PBEsol on HSE06 geometries predicts that a Li-for-Zr substitution in m-zirconium dioxide (charge -2, spin 1/2, about C1 symmetry, nucleus: Li with 5 O at 1.93 to 2.29 Å, part of the defect, 2.18 Å from the atom with the most spin) (remark: this charge is never the stable one) has a ⁷Li Fermi contact coupling A_iso of -1.51 MHz, a dipolar HFCC A_dip of ⁷Li (A∥ = A_iso + 2A_dip) of 1.58 MHz, a ⁷Li quadrupolar coupling constant CQ of -0.07 MHz and a site spin magnetisation (Voronoi-cell integration) of -0.003 electrons.
r²SCAN molecular dynamics gives a recoiling W atom in WS2 (2H polytype, bonded to 6 S, 150-atom cell at 0 K, at r2SCAN+rVV10's lattice, kicked along [-1 0.52 0.48 0.11], 36° from pointing at a bonded neighbour, on a line that passes 0.9 Å from the W atom 3.0 Å ahead, one trajectory after a recoil of 35.7 eV) a PKA displacement at t = 8.61 fs of 0.52 angstrom, a PKA displacement at t = 12.54 fs of 0.74 angstrom, a PKA displacement at t = 18.97 fs of 1.07 angstrom, a PKA displacement at t = 27.6 fs of 1.45 angstrom, a PKA displacement at t = 42.9 fs of 1.87 angstrom and a PKA displacement at t = 62.16 fs of 2.15 angstrom.